DFT results

Ti3NbNi2 (Fmm2, #42) / r2SCAN+rVV10 / formation energy per atom: -0.27 eV/atom
LaCoP (I41md, #109), in the unit cell of LaRhP / hybrid DFT (HSE06) (remark: without LO-TO splitting) / highest phonon wavenumber at q = 0 (without LO–TO splitting): 318 cm^-1
SnSi2Ge3 (Imm2, #44) / hybrid DFT (HSE06) / calculated energy gap: 0.77 eV
Sr4S3O (C2/m, #12) / hybrid DFT (HSE06) / calculated energy gap: 3.17 eV